Computed values

Q: What does PBEsol (partly with r2SCAN force constants) + T-matrix and Boltzmann transport give for La on C's site in 3C-SiC in F-43m (charge +3, La relaxed off the site, no free-carrier scattering) (remark: the same calculation in r2SCAN missed its lab check on dopants that give free carriers; the defect's scattering is probably a little low; may not be converged in the phonon mesh; rough, as it's largely extrapolated to long waves; from a small supercell, whose images affect the defect strongly)?
A: The lattice thermal conductivity κ$_{L}$ (300 K, 1e21 defects/cm³) is 35.4 W/(m K).